[r2SCAN+rVV10] carbon tetrachloride phase III: modulus of rigidity (G) = 5.2 GPa, modulus of elasticity in tension = 13.1 GPa, Poisson coefficient = 0.25, crystal density = 2.13 g/cm^3, K = 8.5 GPa, universal anisotropy = 0.80
[r²SCAN] rhombohedral AlIr3La2 [R-3m, no. 166]: modulus of rigidity (G) = 51.2 GPa, modulus of elasticity in tension = 138 GPa, Poisson coefficient = 0.35, crystal density = 12.7 g/cm^3, K = 148 GPa, universal anisotropy = 1.6